Mg2Pd3Ga in P-3m1; optB88-vdW; E_form -0.73 eV per atom